Calculations on Al_2/β-Si<sub>3</sub>N<sub>4</sub>(10-10), NH<sub>2</sub> density 4.5 nm⁻², NH density 4.5 nm⁻² (lowest form found, unreacted with the surface) with GGA-PBEsol (remark: the same calculation in r2SCAN+rVV10 missed its lab check) yield an E<sub>form</sub> per atom (vs. bulk metal) of 2.01 eV and an E<sub>b</sub>/n relative to isolated gas-phase atoms (positive = bound) of 1.80 eV.